We ran r2SCAN on a sheet of Al4 S2 Se1 Te1 and found that its cell length a is 3.757 Å, its unit cell dimension b is 6.458 Å, its average nearest-neighbour interatomic distance is 2.378 Å, its vertical distance between the top and bottom atoms is 5.116 Å and its mean nearest-neighbour (NN) distance of sulfur for a coordination number of 3 is 2.334 Å.